Computed values

DFT (r2SCAN) gives Ca3WO6 [P21/c] a ρ of 5.18 g/cm3, an energy above the convex hull of competing phases of 8 meV atom⁻¹ and an atomization energy per atom of 6.19 eV/atom.

DFT (r2SCAN) predicts that MoCr7Sr8O32 [P1] has a ρ of 4.00 g/cm3, an energy above the convex hull of competing phases of 8 meV atom⁻¹ and an atomization energy per atom of 5.39 eV/atom.

r²SCAN+rVV10 gives LaBiSe [P4/nmm] a ρ of 8.06 g/cm3, an energy above the convex hull of competing phases of -72 meV atom⁻¹, an atomization energy per atom of 4.82 eV/atom and a N(E_F) of 0.06 per eV per atom.

DFT (r2SCAN) predicts that BeCu2GeTe4 [I-4] has a ρ of 5.82 g/cm3, an energy above the convex hull of competing phases of 9 meV atom⁻¹ and an atomization energy per atom of 3.27 eV/atom.